Calculated properties

Task: estimate the r2SCAN+D3(BJ) result for In$_{3}$GaTe$_{4}$ (P3m1).
Answer: V/N 34.5 Å^3/atom

Q: What does LDA give for RuPdZn$_{2}$ (Pmm2)?
A: The V/N is 13.4 Å^3/atom.

Q: What does CHGNet 0.3.0+D3(BJ) (machine-learned potential) give for Hg$_{2}$SSe (R3m)?
A: The V/N is 27.5 Å^3/atom.

Task: estimate the GFN1-xTB (tight binding) result for In$_{4}$AlP$_{5}$ (R3m).
Answer: V/N 25.4 Å^3/atom

Q: What does MACE-MPA-0 (machine-learned potential) give for NbMoAl6 (P-6m2)?
A: The V/N is 15.3 Å^3/atom.

Task: estimate the PBEsol result for Ge$_{5}$Si$_{2}$C$_{3}$ (Cm).
Answer: V/N 13.9 Å^3/atom

Q: What does EAM (force field) give for WMo (Cmmm) (under biaxial strain of +1.5% in the (010) plane)?
A: The V/N is 16.1 Å^3/atom.

Task: estimate the PBE result for Sc$_{2}$InAlO$_{6}$ (R3).
Answer: V/N 11.3 Å^3/atom

Q: What does PBE give for Pb$_{3}$Zr$_{2}$TiO$_{9}$ (Cm)?
A: The V/N is 14.3 Å^3/atom.

Q: What does PET-OMat-S (machine-learned potential) give for YCrO$_{3}$ (R$\bar{3}$c) (under biaxial strain of -0.5% in the (0001) plane)?
A: The V/N is 11.5 Å^3/atom.

Q: What does PET-OMat-S (machine-learned potential) give for SnOS (P2$_{1}$3)?
A: The V/N is 16.3 Å^3/atom.

Task: estimate the SevenNet-l3i5 (machine-learned potential) result for BaSrCrBiSe$_{6}$ (F$\bar{4}$3m).
Answer: V/N 29.2 Å^3/atom